[hybrid DFT (HSE06)] IGZO (InGaZnO₄) (space group P2/m), cobalt on the gallium site, cation-ordered cell, M = 3 μB at charge +1, M = 4 μB at charge 0 (remark: the spin is unsure; such barriers missed their lab check, and real ones can be far lower): classical capture barrier from the configuration-coordinate curves (electron capture at charge +1) = 0.49 eV
[r²SCAN ΔSCF on r²SCAN+rVV10 geometries] adsorbate-free Ru(0001), surface Ru atom (bonded to 9 Ru, and to S of the adsorbate; 0.1 Å above the adsorbate-free surface's top heavy atom; one of 2 alike) beside intact adsorbed H2S, at a coverage of 0.99/nm² (remark: at best metastable, as a reacted form is lower): core-level Ru 3d5/2 binding energy (from the Fermi level, calibrated to one measured line) = 279.74 eV, core-level Ru 3d5/2 binding-energy shift (relative to the substrate's own line) = -0.26 eV, initial-state part of the Ru 3d5/2 shift (relative to the substrate's own line) = -0.25 eV, final-state (screening) part of the Ru 3d5/2 shift (relative to the substrate's own line) = -0.01 eV
[hybrid DFT (HSE06)] Y4PdGa12 (space group Im-3m), r2SCAN structure: ballistic conductance per area (across the (001) plane) = 0.277 ×10¹⁵ S/m², ballistic conductance per area (across the (110) plane) = 0.277 ×10¹⁵ S/m², ballistic conductance per area (across the (111) plane) = 0.284 ×10¹⁵ S/m²
[ωB97M-V//r²SCAN+rVV10] amorphous Ta₂O₅ surface with an OH density of 4.7 nm⁻², reaction O-H* + Ru(dmpd)2 → O-Ru(dmpd)* + Hdmpd (Ru(dmpd)2 = bis(2,4-dimethylpentadienyl)ruthenium), 1.27 nm² supercell (remark: r2SCAN+rVV10 missed its lab check on barriers; a higher saddle may lie on the way; one patch of a glass that a learned potential made; the slab has a lower form): activation barrier (from the adsorbed state) = 0.73 eV, transition-state energy (relative to the separated reactants) = -0.76 eV
[optB88-vdW//rev-vdW-DF2] dissociation of adsorbed Al(N(CH₃)₂)Cl into adsorbed Al(N(CH₃)₂) and adsorbed Cl on the Al-terminated RuAl(100) surface (remark: the same calculation in rev-vdW-DF2 missed its lab check): activation barrier from the adsorbed reactant = 0.44 eV
[r²SCAN+rVV10] tungsten film strained to the in-plane lattice constant of bare cubic TaN(100) (remark: this method missed its lab check on wetting; depends on the slab's thickness, as the crystal is unstable; includes a change of the substrate itself; a soft, vacancy-free slab, unlike the real crystal; the slab's layers can slide, which moves energies by 0.2 eV): energy per atom to add monolayer 2 from the unstrained bulk metal = -0.52 eV
[DFT (r2SCAN)] the fcc Rh(111) / about 20 Å of melt-quenched TaN / fcc Rh(111) junction, mean of 3 small samples, listed from the bottom up, close-packed rows parallel, the two leads twinned (remark: this method missed its lab check; a learned potential made the glass; it has moments that may be an artifact): rigid work of separation (at the weakest rigid cut) = 3.60 J/m², relaxed work of separation (at the weakest rigid cut) = 3.32 J/m²
[a collision-limit estimate on ωB97M(2)//PBE0-D3(BJ)] gas-phase reaction Mo(EtCp)(CO)2(NO) → Mo(EtCp)(CO)(NO) + CO (remark: not checked against measurements): log10 of an upper bound on the high-pressure rate constant in s⁻¹ (200 °C) = -5.1, log10 of an upper bound on the high-pressure rate constant in s⁻¹ (300 °C) = -1.0, log10 of an upper bound on the high-pressure rate constant in s⁻¹ (400 °C) = 1.8
[B3LYP-D4/C-PCM with no outer waters] [Hf(C₆H₄O₂)(OH)₂(H₂O)₂] in water, distorted octahedral, singlet, ligand bound by 2 phenolic O; ligand, in any protonation state: catecholate: highest harmonic wavenumber = 3855 cm-1
[HSE06 on r²SCAN geometries] non-crystalline In-Ga oxide of metal composition In:Ga = 3:1, O atom (bonded to 2 In and 1 Ga at 1.88 to 2.12 Å), melt-quench model no. 3, without defects (remark: such values missed their lab check; a learned potential made the glass): quadrupole coupling C_Q of ¹⁷O = -4.16 MHz
[PBEsol ΔSCF on HSE06 geometries] coherent epitaxial film of Al₀.₂₅Ga₀.₇₅N on the (0001) surface of GaN, Al atom (bonded to 4 N at 1.86 to 1.91 Å; 3.8 Å from the defect's centre; 1.6 Å into the Al0.25Ga0.75N from the interface at the Ga face (0001) of GaN) at interstitial H (charge -1; 2.3 Å into the Al0.25Ga0.75N from the interface at the Ga face (0001) of GaN) in a stack (remark: atoms' shifts narrowly missed their lab check; one small model of the interface; the alloy is an ordered stand-in; the frozen core made Al's shifts 12% off in test molecules): core-level Al 2p binding-energy shift (relative to the mean line inside the Al0.25Ga0.75N without the defect) = -0.43 eV, initial-state part of the Al 2p shift (relative to the mean line inside the Al0.25Ga0.75N without the defect) = -0.42 eV, final-state (screening) part of the Al 2p shift (relative to the mean line inside the Al0.25Ga0.75N without the defect) = -0.01 eV
[DFT (r2SCAN)] TiN (space group Fm-3m), under a constant hydrostatic pressure of 4 GPa, in tension along [100], other stresses relaxed, stress and strain counted from the hydrostatic state (remark: past the first instability in r2SCAN): transverse strain (along [010], at 10% tensile strain) = -1.4 %, transverse strain (along [010], at 12.5% tensile strain) = -1.8 %, transverse strain (along [010], at 15% tensile strain) = -2.1 %, transverse strain (along [010], at 17.5% tensile strain) = -2.4 %, transverse strain (along [010], at 20% tensile strain) = -2.7 %
[transition-state theory on r²SCAN+rVV10] amorphous SiO₂ surface with an OH density of 4.1 nm⁻², reaction O-[C3H9Si]* + Ta(NMe2)5 → O-Ta(NMe2)4* + [C3H9Si]NMe2 (Ta(NMe2)5 = pentakis(dimethylamido)tantalum) at a full inhibitor layer of (dimethylamino)trimethylsilane (bound by SiMe3(NMe2) + H* → SiC3H9* + C2H7N; 2.8 per nm²), less one molecule per cell,, supercell area 1.45 nm², p_gas = 10 Pa (remark: not checked against measurements; a higher saddle may lie on the way; one patch of a glass that a learned potential made; the slab has a lower form; with estimated vibrations): log10 of the prefactor of the reaction from the adsorbed state in s⁻¹ (250 °C) = 11.3, log10 of the rate constant of the reaction from the adsorbed state in s⁻¹ (250 °C) = -17.1
[r²SCAN with half a core hole] amorphous In-Ga-Zn oxide (In:Ga:Zn = 1:3:2), O atom (neighbours Ga at 1.82 Å (which has 4 O), Zn at 1.94 Å (4 O), Zn at 1.98 Å (4 O); 2.89 Å from the defect) at an O vacancy (charge +2; the missing O was bonded to 3 Ga; nearest metals Ga at 2.3 Å, Ga at 2.6 Å, Ga at 2.8 Å, Ga at 2.8 Å and Zn at 2.9 Å), 1 eV broadening, energy scale calibrated to ZnO's measured peak (remark: such values missed their lab check; a learned potential made the glass): onset of the O K-edge absorption (where the cross-section reaches 0.25 Mb) = 532.14 eV, centroid of the O K-edge absorption (over 528 to 548 eV) = 538.88 eV, peak energy of the O K-edge absorption (1st of 4 peaks) = 535.0 eV, peak energy of the O K-edge absorption (2nd of 4 peaks) = 536.4 eV, peak energy of the O K-edge absorption (3rd of 4 peaks) = 543.0 eV, peak energy of the O K-edge absorption (4th of 4 peaks) = 544.8 eV
[detailed balance with unit sticking on optB88-vdW//rev-vdW-DF2] MoCl₅(ads) on Si-terminated MoSi₂(112), tetragonal phase (remark: the same calculation in rev-vdW-DF2 missed its lab check on binding energies; some starts fell apart, so it may be short-lived): log10 of the desorption rate constant in s⁻¹ (200 °C) = -17.4, log10 of the desorption rate constant in s⁻¹ (300 °C) = -11.2, log10 of the desorption rate constant in s⁻¹ (400 °C) = -6.9
[PBEsol on r²SCAN+rVV10 geometries] wurtzite Ga₀.₉₃₅Sc₀.₀₆₅N, 180° domain wall, (10-10) wall plane, zigzag-type IDB*, one random solid-solution snapshot, N = 216 sites (remark: not checked against measurements): wall energy = 286 mJ/m², mean barrier for the wall to move one step, held flat = 502 mJ/m²
[ωB97M-V//ωB97X-D3(BJ)] gaseous SbOBr2, name: dibromooxoantimony (remark: not checked against measurements; not a one-electron transition, so may not be a spectrum's first strong band): vertical ionization energy = 10.20 eV
[rev-vdW-DF2] SiCl₂/Mo(110) adsorption system: shortest bond from adsorbate Cl to surface Mo = 2.58 Å, shortest bond from adsorbate Si to surface Mo = 2.42 Å, longest Cl-Si bond length within the adsorbate = 2.29 Å
[r²SCAN on r²SCAN+rVV10 geometries] hydroxylated wurtzite ZnO(0001) with a bridging OH density of 5.6 × 10¹⁴ cm⁻², adsorbed product of the step O-ZnEt* + H2O → O-Zn(OH)* + C2H6 (earlier: ZnEt2 binds at O-H and loses Et as C2H6), at a coverage of 0.92/nm² (remark: the slab has an unscreened polarization field; the product may have lower forms): shift of the vacuum level by the adsorbate (relative to the adsorbate-free surface) = 1.21 eV
[optB86b-vdW] 4L-WS₂ (AbA/CaC/AcA/CaC), stacking order: bottom → top, anions: uppercase (remark: not checked against measurements): valence band maximum relative to the vacuum above = -5.354 eV, conduction band minimum relative to the vacuum above = -4.216 eV
[DFT-PBEsol] cubic diamond (carbon), Fᵢ migration, path: the lowest for long-range travel, charge +1 (remark: a change of spin could lower the barrier; the same calculation in r2SCAN missed its lab check): lowest principal value of the saddle's elastic dipole less the ground state's orientation average (positive if it expands the crystal) = -16.0 eV, middle principal value of the saddle's elastic dipole less the ground state's orientation average (positive if it expands the crystal) = 11.6 eV, highest principal value of the saddle's elastic dipole less the ground state's orientation average (positive if it expands the crystal) = 17.5 eV
[DFT (r2SCAN)] a-InGaZnO (In:Ga:Zn = 2:1:1), In atom (bonded to 5 O; 2.65 Å from the defect) at interstitial H (charge +1; as a hydroxyl; nearest metals Ga at 2.4 Å, In at 2.7 Å, In at 2.8 Å, Ga at 2.9 Å and Zn at 3.0 Å) (remark: such values missed their lab check, which had only other elements; a learned potential made the glass): quadrupole coupling C_Q of ¹¹⁵In = 235 MHz, field-gradient asymmetry η = 0.83
[ωB97M-V/C-PCM//B3LYP-D4] the aqueous cleavage of the Ti-O bond of Ti(OH)3-OTi(OH)3 (a cluster model of TiO2) by HCl, 3 further explicit waters, etchant at 1 mol/L, its parts already together, a path on which the metal first binds the new group (remark: this method missed its lab check; the change with temperature is unreliable; the metal has fewer neighbors than in many solids, so may react far more easily than its film; the metal may hold too few waters; ωB97M-V's barriers on metals are below measured ones; forms with a further bridge, which can be much lower, were left out): log10 of the Eyring rate per bond in s⁻¹ (80 °C, 1 mol/L of preassociated etchant) = 4.7
[PBE0-D3(BJ)//ωB97X-D3(BJ)] the gas-phase dissociative electron attachment e⁻ + SiH2(OSiMe3) → SiH2 + OSiMe3⁻ (remark: not checked against measurements): thermochemical threshold energy at 0 K = 1.80 eV